Computed values

According to r²SCAN0, TmBa26O26N (space group Fm-3m) (remark: 4f moments left out) has a magnetic moment of 0.00 μB per atom.

At the r²SCANh level, AgSrAsO4 (space group Cmcm) shows a magnetic moment of 0.00 μB per atom.